DFT results

crystal & symmetry & case & method & remark & result \\
\hline
cubic BaNbO$_3$ & - & Zr$_{Nb}$, 1 of 8 replaced & DFT-PBEsol & - & density of states N(E) averaged over approximately E$_F$ ± 0.4 eV 0.261 states/eV per atom \\
tetragonal TiVC & I-4m2 & neutral Vac$_{C}$ (next to 2 Ti and 4 V), 30 atoms per supercell & DFT (LDA) & doubtful: the average over energy may be far from the value at the Fermi level itself, and can even change the other way & density of states N(E) averaged over approximately E$_F$ ± 0.4 eV 0.717 states/eV per atom \\
tetragonal RhPdCu$_6$ & P4/mmm & neutral Rh$_{Pd}$, 32 atoms per supercell & DFT-PBEsol & - & density of states N(E) averaged over approximately E$_F$ ± 0.4 eV 0.750 states/eV per atom \\
L21 MnCo$_2$Al & - & As$_{Al}$, 1 of 8 replaced & r²SCAN+rVV10 & - & density of states N(E) averaged over approximately E$_F$ ± 0.4 eV 0.578 states/eV per atom; spin polarisation near the Fermi level 36.65 %; total spin moment per cell 34.52 μ_B; maximum site-projected spin moment 3.023 μ_B \\